According to DFT (PBEsol), Ca2NiGa3Al4 (P-4m2) has a ΔH_f of -0.4 eV/atom.
According to DFT (r2SCAN), TiFePb2O6 (Fm-3m, cubic) has a ΔH_f of -1.9 eV/atom.
At the DFT (r2SCAN) level, MgHg2F6 (P-31m, trigonal) shows a ΔH_f of -2.3 eV/atom.
According to DFT (r2SCAN), TaPt2Ni (I-4m2, tetragonal) has a ΔH_f of -0.6 eV/atom.
According to r2SCAN+SOC, CaHfN2 (I4_1/amd, tetragonal) (remark: doubtful: it includes the strain energy of another functional's geometry) has a ΔH_f of -1.7 eV/atom.
At the MACE-MPA-0 (machine-learned potential) level, Ni8Ag (I4/mmm) shows a ΔH_f of 0.1 eV/atom.
According to MACE-MPA-0 (machine-learned potential), MgSnCl6 (P312, trigonal) has a ΔH_f of -1.3 eV/atom.
At the DFT (r2SCAN) level, Ta2Mo4C3 (Cm, monoclinic) shows a ΔH_f of -0.3 eV/atom.
At the PBEsol+D3(BJ) level, Cd5MgS3Se3 (P3m1, trigonal) (remark: doubtful: it includes the strain energy of another functional's geometry) shows a ΔH_f of -0.7 eV/atom.
At the DFT (PBEsol) level, IrPtNi2Al4 (R-3m) shows a ΔH_f of -0.8 eV/atom.
According to SCAN+rVV10, Sr4AuAg3 (Pmm2, orthorhombic) (remark: doubtful: it includes the strain energy of another functional's geometry) has a ΔH_f of -0.5 eV/atom.
According to DFT (PBEsol), V2CoGa (Immm, orthorhombic) has a ΔH_f of -0.3 eV/atom.